Within GGA-PBEsol, ThCo2Si2 (I4/mmm) is found to have an elastic constant C13 of 134.5 GPa, an elastic constant C33 of 236.3 GPa, an elastic constant C44 of 115.2 GPa, a highest spin moment of any atom of 0.463 μ_B, an isotropic Poisson ratio (VRH) of 0.283 and an isotropic aggregate VP of 5.573 km/s.